DFT results

perovskite rubidium calcium hydride, electrons in the conduction band by HSE06+SOC => highest power factor over relaxation time (300 K) 8.9 ×10¹⁰ W/(m K² s), highest power factor over relaxation time (600 K) 25 ×10¹⁰ W/(m K² s), highest power factor over relaxation time (900 K) 44 ×10¹⁰ W/(m K² s)
Sr2MgP2 (space group Cmc21), holes by HSE06+SOC => highest power factor over relaxation time (with a coefficient of at least 100 microvolt per K, 300 K) 8.8 ×10¹⁰ W/(m K² s)
Th2O(PO4)2 (space group Cmce), holes by r2SCAN+SOC => highest power factor over relaxation time (300 K) 5.3 ×10¹⁰ W/(m K² s), highest power factor over relaxation time (600 K) 9.5 ×10¹⁰ W/(m K² s), highest power factor over relaxation time (900 K) 11 ×10¹⁰ W/(m K² s)
AlSiTe (space group R-3m, No. 166), electrons in the conduction band by HSE06+SOC => highest power factor over relaxation time (with a coefficient of at least 100 microvolt per K, 300 K) 18 ×10¹⁰ W/(m K² s)
LaAlH6 (space group R-3m), electrons by HSE06+SOC => highest power factor over relaxation time (300 K) 15 ×10¹⁰ W/(m K² s), highest power factor over relaxation time (600 K) 56 ×10¹⁰ W/(m K² s), highest power factor over relaxation time (900 K) 110 ×10¹⁰ W/(m K² s)
TiNb3O6 (space group R-3, No. 148), holes by HSE06+SOC => highest power factor over relaxation time (300 K) 10 ×10¹⁰ W/(m K² s), highest power factor over relaxation time (600 K) 17 ×10¹⁰ W/(m K² s), highest power factor over relaxation time (900 K) 18 ×10¹⁰ W/(m K² s)
SnSiSe4 (space group P-42c, No. 112), electrons in the conduction band by HSE06+SOC => highest power factor over relaxation time (with a coefficient of at least 100 microvolt per K, 300 K) 2.1 ×10¹⁰ W/(m K² s)
KLi2BO3 (space group Pnma, No. 62), holes by r2SCAN+SOC (remark: The holes are so heavy that they may hop rather than move in bands, which the calculation assumes) => highest power factor over relaxation time (300 K) 11 ×10¹⁰ W/(m K² s), highest power factor over relaxation time (600 K) 10 ×10¹⁰ W/(m K² s), highest power factor over relaxation time (900 K) 8.4 ×10¹⁰ W/(m K² s)